| Crystal | Space group | System | lab value | Method | Remark | Theoretical E_g [eV] |
|---|---|---|---|---|---|---|
| Cd3HgSTe3 | P3m1 | - | - | PBEsol+U | - | 0.00 |
| MgZnO2 | R3m | at 10 GPa | Mg0.5Zn0.5O (alloy): band gap 4.5 eV (film, metastable solid solution) | DD-RSH-CAM | - | 5.33 |
| Bi4MgO8 | P-1 | - | - | r²SCAN+D3(BJ)-ATM | - | 1.07 |
| CdAs2 | I4122 | -1.6% uniaxial strain along [001] | unstrained CdAs2 (I4122): band gap 1.0 eV (298 K) | hybrid DFT (HSE06) | - | 0.90 |
| AlGaCdSSe3 | P1 | (001) biaxial strain, ε = +2% | - | TM | doubtful: the cell isn't fully relaxed | 2.24 |
| GeSi4 | I-4m2 | - | Si0.8Ge0.2 (alloy, amorphous): optical gap 1.62 eV (film, hydrogenated (a-Si1-xGex:H), glow discharge) | TASK | - | 0.94 |
| AlB2-type magnesium diboride | P6/mmm | [1-100]–[11-20] shear strain: +4.5% | unstrained MgB2 (P6/mmm): band gap 0 eV (a metal, no gap) | hybrid DFT (HSE06) | - | 0.00 |
| SnMgLi2Te4 | P2/m | - | - | hybrid DFT (HSE06) | - | 0.00 |
| Ti3Si5 | P-62m | on the lattice of Sc3Si5 | - | hybrid DFT (HSE06) | - | 0.00 |
| K2Pb2S3 | C2/m | - | - | DFT (LDA) | - | 0.94 |
| YScAl2N4 | R3m | -2.4% biaxial strain in the (10-10) plane, other dimensions held | - | DFT (r2SCAN) | - | 0.50 |
| Sn2GeSi | R3m | - | - | GW (G0W0@r²SCAN) | - | 0.59 |
| BiSb3S4Te2 | Cm | uniaxial strain ε = -2% along [010] | - | HSE06+D3(BJ) | - | 0.92 |
| InBa2O3Br | P4/nmm | - | - | GW (G0W0@HSE06) | - | 3.65 |
| GaAlPBi | Pmm2 | lattice parameters set to GaAlPSb values | - | sX-LDA | doubtful: the gap is so narrow that the bands may be crossed or inverted | 0.09 |
| MnTi3 | Immm | at a pressure of 3 GPa | - | r²SCAN+rVV10 | - | 0.00 |